First-principles data

[DFT-r2SCAN] trigonal Ba₃MgNp₂O₉ (P3̄m1, #164): energy of formation = -3.26 eV/atom
[DFT-r2SCAN] monoclinic Ag₉Ge₂O₈I (C2/m, #12): field gradient Vzz (Ge) = -1.74 ×10²¹ V/m², field gradient's asymmetry (Ge) = 0.70, quadrupole coupling size (Ge) = 8.27 MHz, highest NQR line (Ge) = 1.32 MHz, field gradient Vzz (I) = -7.04 ×10²¹ V/m², field gradient's asymmetry (I) = 0.86
[DFT-r2SCAN] monoclinic ScZn₂Si₂ (C2/m, #12): elastic constant (C44) = 62.7 GPa, elastic constant (C55) = 49.0 GPa, elastic constant (C66) = 57.3 GPa, elastic constant (C15) = -25.6 GPa, elastic constant (C25) = -2.9 GPa, elastic constant (C35) = -19.7 GPa
[DFT-r2SCAN] SnGeO3 (R-3): mean electron mass = 0.66 m_e
[DFT-r2SCAN] orthorhombic MgMnZrS₄ (Imma, #74): quadrupole coupling size (Mn) = 23.0 MHz, highest NQR line (Mn) = 6.89 MHz, field gradient Vzz (Zr) = -3.78 ×10²¹ V/m², field gradient's asymmetry (Zr) = 0.23, quadrupole coupling size (Zr) = 16.1 MHz, highest NQR line (Zr) = 4.77 MHz
[DFT-r2SCAN] cubic Co₄RhIr (F4̄3m, #216): electrons per atom (filled shells, Co 3d) = 7.7, band centre from the Fermi level (filled shells, Co 3d) = -3.35 eV, electrons per atom (filled shells, Rh 4d) = 8.4, band centre from the Fermi level (filled shells, Rh 4d) = -2.84 eV, electrons per atom (filled shells, Ir 5d) = 8.1, band centre from the Fermi level (filled shells, Ir 5d) = -3.10 eV
[DFT-r2SCAN] tetragonal Zr₁₂AuAl₃ (P4/mmm, #123): mean Bader basin volume (Zr) = 19.4 Å³, mean Bader basin volume (Au) = 29.7 Å³, mean Bader basin volume (Al) = 24.3 Å³
[r2SCAN+rVV10] NaAgCaBr4 (Imma): theoretical band gap = 3.47 eV